formula	symmetry	system	theory	remark	result
gas-phase dissociative ionization e⁻ + GeEtCl → GeEt⁺ + Cl + 2 e⁻	-	-	B2GP-PLYP-D3(BJ)//ωB97X-D3(BJ)	not checked against measurements	thermodynamic energy threshold E_thr at 0 K 10.96 eV
wurtzite GaN	P63mc	vacancy of Ga next to interstitial H, charge 0, spin 1, about Cs symmetry, nucleus: N with 3 Ga at 1.93 to 1.94 Å, with the most spin, mean of 2 alike	r2SCAN on HSE06 geometries	-	CQ(¹⁴N) 3.67 MHz; net unpaired spin inside the atomic Voronoi polyhedron 0.766 electrons
BH on Rh(111)	-	surface cell area 1.01 nm²	rev-vdW-DF2	-	work function of the adsorbate-covered surface at 7.9 per nm² 5.62 eV; average Bader charge per adsorbate at a coverage of 7.9 nm⁻² 0.27 e; work function of the adsorbate-covered surface at 9.9 per nm² 5.63 eV; average Bader charge per adsorbate at a coverage of 9.9 nm⁻² 0.28 e; work function of the adsorbate-covered surface at 11.9 per nm² 5.62 eV; average Bader charge per adsorbate at a coverage of 11.9 nm⁻² 0.28 e
MoH2_ads on molybdenum (110)	-	-	rev-vdW-DF2	-	total net Bader charge summed over the adsorbate atoms -0.55 e; change in work function due to adsorption of one adsorbate per 1.12 nm² -0.21 eV; highest adsorbate normal-mode frequency (harmonic approximation) 1297 cm^-1
non-crystalline Ga-Zn oxide of metal composition Ga:Zn = 2:1	-	Ga atom (neighbours O at 1.79, 1.86, 1.93 and 1.96 Å; nearest metal Ga at 3.11 Å; 3.97 Å from the defect) at an O vacancy holding one H (charge 0; as H on metal; the missing O was bonded to 2 Ga and 2 Zn; nearest metals Zn at 1.7 Å, Ga at 2.1 Å, Zn at 2.4 Å, Ga at 2.5 Å and Ga at 3.5 Å)	HSE06 on r2SCAN geometries	a learned potential made the glass; this form is never the stable one in HSE06	s-projected atomic spin population (PAW sphere) 0.005 electrons; p-orbital spin population in the atom's PAW sphere 0.004 electrons; spin-up minus spin-down d occupation in the atom's PAW sphere 0.001 electrons
Hf in place of one Ru atom 0.7 Å below the Ru(10-10) surface	-	-	rev-vdW-DF2	-	perpendicular height of hafnium measured from the outermost atoms of the clean surface -0.49 Å; off-center displacement of Hf 0.20 Å; Hf–Ru NN distance 2.70 Å; Bader effective charge of Hf 1.36 e; maximum relaxation distance of any host atom 0.13 Å
wurtzite GaN with Zn on 33.3% of the cation sites and Ta on 16.7% of the cation sites	-	stress-free, one quasi-random Ga24Zn16Ta8N48 cell, single domain	r2SCAN	not checked against measurements	elastic constant C11 278 GPa; elastic constant C12 125 GPa; elastic constant C13 101 GPa; elastic constant C33 252 GPa; elastic constant C44 70 GPa
H-terminated Si(100)-(2×1) (one H per dimer atom)	-	etch step (*Si)SiBr3 → *SiBr + SiBr2(g) (SiBr2 leaving; once the site has reacted with 2 HBr), 1.18 nm² surface cell	RPBE//r2SCAN+rVV10	not checked against measurements; may include the relief of strain in an etched pit	reaction energy (to the adsorbed products, before desorption) 0.68 eV